## chlorine-passivated (2×1) reconstruction of the silicon (001) surface, outside the reaction site, reaction Ge2H6(g) → GeH3* + GeH3* (dissociative adsorption) at the two atoms of one dimer (bare Si and bare Si), 2.36 nm² supercell
transition-state theory on HSE06-D3(BJ)//r2SCAN+rVV10 results
remark: r2SCAN+rVV10 missed its lab check on barriers; a lower path may exist
log10 of the rate coefficient in s⁻¹ for crossing the barrier out of the adsorbed state at 800 °C: 8.9
log10 of the rate coefficient in s⁻¹ for crossing the barrier out of the adsorbed state at 1000 °C: 9.5

## amorphous SiO2 with 4.1 OH per nm², reaction O-H* + O-SiH2I* → (O)2SiH2* + HI (later ligand exchange; following O-H* + SiH2I2 → O-SiH2I* + HI; the grafted Si is bonded to one O of the surface), 1.45 nm² cell
transition-state theory on rev-vdW-DF2//r2SCAN+rVV10 results
remark: r2SCAN+rVV10 missed its lab check on barriers; one patch of a glass that a learned potential made
log10 k (k in s⁻¹) at 100 °C: 2.0
log10 k (k in s⁻¹) at 200 °C: 3.9
log10 k (k in s⁻¹) at 300 °C: 5.1
log10 k (k in s⁻¹) at 400 °C: 5.9

## Cu(111) bearing 1.1 terrace Br per nm², etch step *CuBr + *Br → CuBr2(g) (the Cu is an adatom, and takes Br from the terrace), 0.88 nm² supercell
transition-state theory on RPBE//r2SCAN+rVV10 results
remark: not checked against measurements; a higher saddle may lie on the way; the products lie above the transition state
log10 k for crossing the barrier at 25 °C (k in s⁻¹): 11.1
log10 k for crossing the barrier at 250 °C (k in s⁻¹): 11.7
log10 k for crossing the barrier at 600 °C (k in s⁻¹): 12.0

## H-terminated Ge(100)-(2×1) with one H per dimer atom, reaction Ge-H* + ZnEt2 → Ge-ZnEt* + C2H6 (ligand exchange on a hydrogen-ended surface), 1.28 nm² supercell
transition-state theory on rev-vdW-DF2//r2SCAN+rVV10 results
remark: not checked against measurements
log10 of the rate coefficient in s⁻¹ for crossing the barrier out of the adsorbed state at 100 °C: -1.1
log10 of the rate coefficient in s⁻¹ for crossing the barrier out of the adsorbed state at 200 °C: 1.8
log10 of the rate coefficient in s⁻¹ for crossing the barrier out of the adsorbed state at 300 °C: 3.8
log10 of the rate coefficient in s⁻¹ for crossing the barrier out of the adsorbed state at 400 °C: 5.1